| Compound | Space group | Method | Calculated band-gap energy [eV] |
|---|---|---|---|
| Ga16W2O24Se3S | Cm | HSE06+D3 | 2.15 |